amorphous SiO2 with 4.1 OH per nm², reaction [C6H4N3]* + HfCp(NMe2)3 → NMe2* + [C6H4N3]Hf(C5H5)(NMe2)2 (HfCp(NMe2)3 = (cyclopentadienyl)tris(dimethylamido)hafnium) at a full inhibitor layer of benzotriazole (bound by benzotriazole + OH* → C6H4N3* + H2O; 2.1 per nm²), less one molecule per cell,, 1.45 nm² cell, gas at 10 Pa by transition-state theory on ωB97M-V//r2SCAN+rVV10 (remark: not checked against measurements; an unconfirmed saddle; one patch of a glass that a learned potential made; the reference layer relaxed to a lower form; the slab has a lower form; with estimated vibrations) -> base-10 logarithm of the unimolecular rate constant from the adsorbed state in s⁻¹ at 250 °C 4.5